| compound | symmetry | functional | remark | maximum site-projected spin moment [μ_B] |
|---|---|---|---|---|
| MgVO3 | Cmcm | r2SCAN+rVV10 | - | 0.778 |
| tetragonal NiCr$_{2}$Te$_{4}$ (nickel chromium telluride) | I4$_{1}$/amd | HSE | doubtful | 3.210 |